Simulation summary

Ra₂ZrSe₄ (radium zirconium selenide) (I4/mmm, tetragonal) by r²SCAN+rVV10 → average Bader charge of Ra 1.53 e, average Bader charge of Zr 2.06 e, average Bader charge of Se -1.28 e
CsMn(CO₃)₂ (P1̄, triclinic) by r²SCAN+U → energy separation to the next valence band of the same spin 0.37 eV
Zr₆RuBi₂ intermetallic (P6̄2m, hexagonal) by DFT-r2SCAN → 11 component of the elastic stiffness tensor in Voigt notation 180 GPa, 12 component of the elastic stiffness tensor in Voigt notation 91.3 GPa, 13 component of the elastic stiffness tensor in Voigt notation 74.1 GPa, 33 component of the elastic stiffness tensor in Voigt notation 176 GPa, 44 component of the elastic stiffness tensor in Voigt notation 67.9 GPa
Er₄Sb₃ (erbium antimonide) (I4̄3d, cubic) by r²SCAN+rVV10 (remark: 4f levels left out) → theoretical band gap in the presence of spin-orbit coupling 0.00 eV
Sc2Zn2In (P4/mbm) by DFT-r2SCAN → Sc-site V_zz -3.25 ×10²¹ V/m², (V_xx − V_yy)/V_zz at the Sc site 0.36, modulus of the scandium nuclear quadrupole coupling e²Qq/h 17.3 MHz, highest NQR transition frequency for Sc 3.66 MHz, Zn-site V_zz 3.33 ×10²¹ V/m², (V_xx − V_yy)/V_zz at the Zn site 0.16
Au₅GaSn intermetallic (P4/mmm, tetragonal) by DFT-r2SCAN → 5d-projected electron count per Au site in the occupied bands 9.7, occupied Au 5d band center relative to the Fermi level -4.58 eV, 4s-projected electron count per Ga site in the occupied bands 1.3, occupied Ga 4s band center relative to the Fermi level -7.34 eV, 4p-projected electron count per Ga site in the occupied bands 2.5, occupied Ga 4p band center relative to the Fermi level -4.22 eV
Hf₆CoPt₂ intermetallic (Amm2, orthorhombic) by DFT-r2SCAN → V/N 19 Å³/atom
La₃Ge₃Si (Imm2, orthorhombic) by DFT-r2SCAN → Si-site V_zz -4.55 ×10²¹ V/m², (V_xx − V_yy)/V_zz at the Si site 0.06
BaLaMg₂ intermetallic (Pmm2, orthorhombic) by DFT-r2SCAN → E_form 0.0 eV/atom
TiNiRhPd intermetallic (Pmmm, orthorhombic) by DFT-r2SCAN → average Bader charge of Ti 1.54 e, average Bader charge of Ni -0.15 e, average Bader charge of Rh -0.71 e, average Bader charge of Pd -0.68 e
Rb3Bi2Br9 (P21/c) by r²SCAN+rVV10 → conduction-band effective mass along b 0.61 m0, m_e* at 7° from c 1.2 m0, electron eff. mass (7° off the (100) normal) 1.8 m0
Y₃NiPt₂Sn₃ intermetallic (P6̄2m, hexagonal) by DFT-r2SCAN → average Bader charge of Y 1.73 e, average Bader charge of Ni -0.78 e, average Bader charge of Pt -1.85 e, average Bader charge of Sn -0.23 e
CeCd₂ intermetallic (P6/mmm, hexagonal) by DFT-r2SCAN → d_NN(Cd–Cd) 2.95 Å, d_NN(Ce–Ce) 3.39 Å
SrH₂BrF₈ (P1̄, triclinic) by r²SCAN shifted to the HSE06 gap → theoretical optical absorption onset relative to E_g 0.05 eV, direct absorption onset at α = 10 μm⁻¹ 2.26 eV, direct absorption coefficient at 589 nm 0.00 per μm, limiting efficiency of a 0.5-micrometre-thick solar cell based on the direct absorption spectrum 6.2 %
CaBiSc₂O₆ (calcium bismuth scandium oxide) (R3, rhombohedral) by DFT-r2SCAN → energy separation to the next valence band of the same spin 1.05 eV
Ca₂HfVO₆ (calcium hafnium vanadium oxide) (C2/m, monoclinic) by r²SCAN+U → modulus of the hafnium nuclear quadrupole coupling e²Qq/h 879 MHz, highest NQR transition frequency for Hf 178 MHz, V-site V_zz 6.87 ×10²¹ V/m², (V_xx − V_yy)/V_zz at the V site 0.04, modulus of the vanadium nuclear quadrupole coupling e²Qq/h 8.63 MHz, highest NQR transition frequency for V 1.85 MHz